Task: estimate the Boltzmann equation in r2SCAN+rVV10 result for tetragonal ZnBeTe₂ in P4̄m2.
Answer: share of the lattice thermal conductivity that is tunnelling between modes at 300 K by the Boltzmann equation in r2SCAN 0.19 %, ratio of the best direction's lattice thermal conductivity to the worst's at 300 K by the Boltzmann equation in r2SCAN 1.20, lattice thermal conductivity in its worst direction at 300 K by the Boltzmann equation in r2SCAN 18.86 W/(m K), mean width of the phonons, as a share of their frequency, at 300 K by the Boltzmann equation in r2SCAN 0.50 % and mean lattice thermal conductivity in r2SCAN with dispersion forces at 300 K 21.4 W/(m K)

In the lab, Y3Al5O12 (Ia-3d) shows a thermal conductivity of 10.7 W/(m K) (garnet, undoped).
Task: estimate the Boltzmann equation in r2SCAN result for YAG (Y₃Al₅O₁₂).
Answer: share of the lattice thermal conductivity that is tunnelling between modes at 300 K by the Boltzmann equation in r2SCAN 11.40 %, ratio of the best direction's lattice thermal conductivity to the worst's at 300 K by the Boltzmann equation in r2SCAN 1.00, lattice thermal conductivity in its worst direction at 300 K by the Boltzmann equation in r2SCAN 9.63 W/(m K), mean width of the phonons, as a share of their frequency, at 300 K by the Boltzmann equation in r2SCAN 1.25 % and mean lattice thermal conductivity in r2SCAN at 300 K 9.63 W/(m K)

Task: estimate the Boltzmann equation in r2SCAN result for HfZr3O8 in P1.
Answer: share of the lattice thermal conductivity that is tunnelling between modes at 300 K by the Boltzmann equation in r2SCAN 5.62 %, ratio of the best direction's lattice thermal conductivity to the worst's at 300 K by the Boltzmann equation in r2SCAN 1.15, lattice thermal conductivity in its worst direction at 300 K by the Boltzmann equation in r2SCAN 7.69 W/(m K), mean width of the phonons, as a share of their frequency, in r2SCAN at 300 K 1.8 % and mean lattice thermal conductivity in r2SCAN at 300 K 8.12 W/(m K)

Task: estimate the Boltzmann equation in r2SCAN result for HgPt2S3 in P-3m1.
Answer: share of the lattice thermal conductivity that is tunnelling between modes at 300 K by the Boltzmann equation in r2SCAN 4.12 % and mean width of the phonons, as a share of their frequency, at 300 K by the Boltzmann equation in r2SCAN 1.27 %

Task: estimate the Boltzmann equation in r2SCAN result for monoclinic Lu₂GeO₅ in C2/c.
Answer: share of the lattice thermal conductivity that is tunnelling between modes at 300 K by the Boltzmann equation in r2SCAN 16.12 %, ratio of the best direction's lattice thermal conductivity to the worst's at 300 K by the Boltzmann equation in r2SCAN 1.23, lattice thermal conductivity in r2SCAN at 300 K in the worst direction 2.29 W/(m K), mean width of the phonons, as a share of their frequency, at 300 K by the Boltzmann equation in r2SCAN 2.32 % and mean lattice thermal conductivity at 300 K by the Boltzmann equation in r2SCAN 2.59 W/(m K)

Q: What does Boltzmann equation in r2SCAN give for CuCrHfSe4 in Imma?
A: The share of the lattice thermal conductivity that is tunnelling between modes at 300 K by the Boltzmann equation in r2SCAN is 4.10 % and the mean width of the phonons, as a share of their frequency, in r2SCAN at 300 K is 2.2 %.

Task: estimate the Boltzmann equation in r2SCAN result for cubic Mg₃CdSe₄ in P4̄3m.
Answer: share of the lattice thermal conductivity that is tunnelling between modes at 300 K by the Boltzmann equation in r2SCAN 1.36 %, ratio of the best direction's lattice thermal conductivity to the worst's at 300 K by the Boltzmann equation in r2SCAN 1.00, lattice thermal conductivity in its worst direction at 300 K by the Boltzmann equation in r2SCAN 9.35 W/(m K), mean width of the phonons, as a share of their frequency, at 300 K by the Boltzmann equation in r2SCAN 0.80 % and mean lattice thermal conductivity in r2SCAN at 300 K 9.35 W/(m K)

Q: What does Boltzmann equation in r2SCAN+rVV10 give for tetragonal Al₂SbP in I4̄2d?
A: The share of the lattice thermal conductivity that is tunnelling between modes at 300 K by the Boltzmann equation in r2SCAN is 0.40 %, the ratio of the best direction's lattice thermal conductivity to the worst's at 300 K by the Boltzmann equation in r2SCAN is 1.08, the lattice thermal conductivity in its worst direction at 300 K by the Boltzmann equation in r2SCAN is 30.09 W/(m K), the mean width of the phonons, as a share of their frequency, at 300 K by the Boltzmann equation in r2SCAN is 0.41 % and the mean lattice thermal conductivity at 300 K by the Boltzmann equation in r2SCAN is 31.79 W/(m K).

Task: estimate the Boltzmann equation in r2SCAN result for cubic La₃Au₃Sb₄ in I4̄3d.
Answer: share of the lattice thermal conductivity that is tunnelling between modes at 300 K by the Boltzmann equation in r2SCAN 8.88 %, ratio of the best direction's lattice thermal conductivity to the worst's at 300 K by the Boltzmann equation in r2SCAN 1.00, lattice thermal conductivity in its worst direction at 300 K by the Boltzmann equation in r2SCAN 1.51 W/(m K), mean width of the phonons, as a share of their frequency, at 300 K by the Boltzmann equation in r2SCAN 1.63 % and mean lattice thermal conductivity at 300 K by the Boltzmann equation in r2SCAN 1.51 W/(m K)

Task: estimate the Boltzmann equation in r2SCAN result for monoclinic TiGe₂O₆ in C2/c.
Answer: share of the lattice thermal conductivity that is tunnelling between modes at 300 K by the Boltzmann equation in r2SCAN 13.75 %, ratio of the lattice thermal conductivity in r2SCAN at 300 K in the best direction to that in the worst 1.96, lattice thermal conductivity in r2SCAN at 300 K in the worst direction 2.48 W/(m K), mean width of the phonons, as a share of their frequency, in r2SCAN at 300 K 2.7 % and mean lattice thermal conductivity at 300 K by the Boltzmann equation in r2SCAN 3.36 W/(m K)

Q: What does Boltzmann equation in r2SCAN give for orthorhombic SrSc₂O₄ in Cmcm?
A: The share of the lattice thermal conductivity that is tunnelling between modes at 300 K by the Boltzmann equation in r2SCAN is 4.93 %, the ratio of the lattice thermal conductivity in r2SCAN at 300 K in the best direction to that in the worst is 1.63, the lattice thermal conductivity in r2SCAN at 300 K in the worst direction is 6.90 W/(m K), the mean width of the phonons, as a share of their frequency, in r2SCAN at 300 K is 1.9 % and the mean lattice thermal conductivity at 300 K by the Boltzmann equation in r2SCAN is 8.69 W/(m K).

Task: estimate the Boltzmann equation in r2SCAN result for trigonal Ca₃Ag₂Zn₂P₄ in P3̄m1.
Answer: share of the lattice thermal conductivity that is tunnelling between modes at 300 K by the Boltzmann equation in r2SCAN 6.72 % and mean width of the phonons, as a share of their frequency, at 300 K by the Boltzmann equation in r2SCAN 2.70 %

Task: estimate the Boltzmann equation in r2SCAN result for tetragonal CdZnSi₂P₄ in I4̄.
Answer: share of the lattice thermal conductivity that is tunnelling between modes at 300 K by the Boltzmann equation in r2SCAN 0.64 %, ratio of the best direction's lattice thermal conductivity to the worst's at 300 K by the Boltzmann equation in r2SCAN 1.06, lattice thermal conductivity in its worst direction at 300 K by the Boltzmann equation in r2SCAN 14.81 W/(m K), mean width of the phonons, as a share of their frequency, in r2SCAN at 300 K 0.7 % and mean lattice thermal conductivity at 300 K by the Boltzmann equation in r2SCAN 15.44 W/(m K)

Q: What does Boltzmann equation in r2SCAN give for monoclinic CaMg₂Al₂N₄ in Cm?
A: The share of the lattice thermal conductivity that is tunnelling between modes at 300 K by the Boltzmann equation in r2SCAN is 1.99 %, the ratio of the best direction's lattice thermal conductivity to the worst's at 300 K by the Boltzmann equation in r2SCAN is 1.75, the lattice thermal conductivity in its worst direction at 300 K by the Boltzmann equation in r2SCAN is 10.08 W/(m K), the mean width of the phonons, as a share of their frequency, at 300 K by the Boltzmann equation in r2SCAN is 1.00 %, the mean lattice thermal conductivity at 300 K by the Boltzmann equation in r2SCAN is 13.17 W/(m K) and the mean lattice thermal conductivity in r2SCAN at 300 K in grains of 20 nm is 5.51 W/(m K).

As measured, Al0.5Ga0.5As (alloy, F-43m) has a thermal conductivity of 11 W/(m K) (alloy).
Q: What does Boltzmann equation in r2SCAN+rVV10 give for CuPt-ordered GaAlAs₂?
A: The share of the lattice thermal conductivity that is tunnelling between modes at 300 K by the Boltzmann equation in r2SCAN is 0.16 %, the ratio of the best direction's lattice thermal conductivity to the worst's at 300 K by the Boltzmann equation in r2SCAN is 1.17, the lattice thermal conductivity in its worst direction at 300 K by the Boltzmann equation in r2SCAN is 39.67 W/(m K), the mean width of the phonons, as a share of their frequency, at 300 K by the Boltzmann equation in r2SCAN is 0.33 % and the mean lattice thermal conductivity in r2SCAN with dispersion forces at 300 K is 44.1 W/(m K).

Q: What does Boltzmann equation in r2SCAN give for chalcopyrite CuAlS₂?
A: The share of the lattice thermal conductivity that is tunnelling between modes at 300 K by the Boltzmann equation in r2SCAN is 1.82 %, the ratio of the best direction's lattice thermal conductivity to the worst's at 300 K by the Boltzmann equation in r2SCAN is 1.03, the lattice thermal conductivity in its worst direction at 300 K by the Boltzmann equation in r2SCAN is 6.87 W/(m K), the mean width of the phonons, as a share of their frequency, at 300 K by the Boltzmann equation in r2SCAN is 2.40 % and the mean lattice thermal conductivity at 300 K by the Boltzmann equation in r2SCAN is 7.02 W/(m K).